At the r²SCAN on r²SCAN+rVV10 geometries level, a C atom (bonded to 3 H and In; C-In 2.16 Å) of intact adsorbed InMe3 on ZrO2(-111) (monoclinic, clean surface) (coverage 0.75 per nm²) shows a ground-state Bader charge of C of -0.38 e, a final-state Bader charge of C, including the core-hole charge of -1.20 e and a number of electrons gained by the adsorbate on core-hole formation from Bader analysis, which overestimates the charge transfer of 0.12.